Computed values

Within CAM-B3LYP, Cd2HgTe3 (Cmc21) (remark: doubtful: it includes the strain energy of another functional's geometry) is found to have an energy of mixing from HgTe and CdTe in the P63mc structure of 1.380 meV/atom.